Calculated properties

With GGA-PBEsol, we obtain for the (10-10) surface of NaClF2 (R-3m) (7.5 Å film) a γ_surf of 0.30 J m-2. Calculations on the (100) surface of MoNi4 (I4/m) (8.5 Å film) with r²SCAN yield a γ_surf of 3.07 J m-2. Calculations on the (110) surface of Hf3ZnO (No. 63) (9.6 Å thick layer) with r²SCAN yield a γ_surf of 2.08 J m-2. With LDA, we obtain for the (001) surface of RbAgS3 (No. 15) (3.5 Å thick layer) (remark: doubtful: it includes the strain energy of another functional's geometry) a γ_surf of 0.26 J m-2. Calculations on the (100) surface of ScGeTe (No. 129) (13.4 Å thick layer) with r²SCAN+SOC (remark: doubtful: it includes the strain energy of another functional's geometry) yield a γ_surf of 0.96 J m-2. With LDA, we obtain for the (110) surface of IrRhNi2Al4 (P4/mmm) (4.1 Å film) (remark: doubtful: it includes the strain energy of another functional's geometry) a γ_surf of 2.32 J m-2. With SevenNet-0 (machine-learned potential), we obtain for the (100) surface of HfMoGe (No. 62) (3.5 Å thick layer) a γ_surf of 2.48 J m-2. With PET-OMAD-S (machine-learned potential), we obtain for the (11-20) surface of TiW6 (No. 148) (17.6 Å thick layer) a γ_surf of 3.66 J m-2. Calculations on the (100) surface of CaScPt2Al (No. 119) (8.3 Å thick layer) with HSE (remark: doubtful: it includes the strain energy of another functional's geometry) yield a γ_surf of 1.16 J m-2. Calculations on the (100) surface of Pt4Ni3Sn (I4/mmm) (3.9 Å film) with AM05 (remark: doubtful: it includes the strain energy of another functional's geometry) yield a γ_surf of 2.21 J m-2. With r²SCAN+SOC, we obtain for the (001) surface of Ti6AuGa5 (No. 71) (5.9 Å thick layer) (remark: doubtful: it includes the strain energy of another functional's geometry) a γ_surf of 1.68 J m-2. With HSE, we obtain for the (010) surface of La3Pd3Ge (Imm2) (8.6 Å film) (remark: doubtful: it includes the strain energy of another functional's geometry) a γ_surf of 1.04 J m-2. Calculations on the (110) surface of Sr2Zn3 (No. 64) (7.4 Å thick layer) with LDA (remark: doubtful: it includes the strain energy of another functional's geometry) yield a γ_surf of 0.72 J m-2. With PET-OMat-S (machine-learned potential), we obtain for the (010) surface of β-NaFeO2-type CdGeN2 (3.4 Å thick layer) a γ_surf of 1.17 J m-2. With r²SCAN, we obtain for the (010) surface of Ge6TeSe5 (No. 8) (5.9 Å thick layer) a γ_surf of 0.32 J m-2. With WC, we obtain for the (11-20) surface of SrCaNi3 (No. 156) (4.0 Å thick layer) (remark: doubtful: it includes the strain energy of another functional's geometry) a γ_surf of 1.29 J m-2. Calculations on the (001) surface of ordered Rb0.8K0.2F (No. 87) (11.1 Å thick layer) with r²SCAN yield a γ_surf of 0.19 J m-2. With r²SCAN, we obtain for the (10-10) surface of CaZnGe (No. 189) (17.9 Å thick layer) a γ_surf of 1.10 J m-2. With N12, we obtain for the (0001) surface of Ni6ZnGa8 (No. 148) (9.7 Å thick layer) (remark: doubtful: it includes the strain energy of another functional's geometry) a γ_surf of 1.50 J m-2. With r²SCAN+rVV10, we obtain for the (10-10) surface of IrRh2NiAl4 (R-3m) (6.0 Å film) (remark: doubtful: it includes the strain energy of another functional's geometry) a γ_surf of 2.42 J m-2. With r²SCAN+SOC, we obtain for the (100) surface of TiRu4Ge3 (No. 139) (4.2 Å thick layer) (remark: doubtful: it includes the strain energy of another functional's geometry) a γ_surf of 1.74 J m-2. Calculations on the (001) surface of Ru5PdGa6 (No. 71) (19.1 Å thick layer) with HSE (remark: doubtful: it includes the strain energy of another functional's geometry) yield a γ_surf of 2.06 J m-2. Calculations on the (10-11) surface of Mo6Ni7 (No. 166) (8.0 Å thick layer) with LDA (remark: doubtful: it includes the strain energy of another functional's geometry) yield a γ_surf of 3.45 J m-2. Calculations on the (010) surface of Mg2B (C2/m) (9.4 Å film) with HSE12s (remark: doubtful: it includes the strain energy of another functional's geometry) yield a γ_surf of 1.25 J m-2.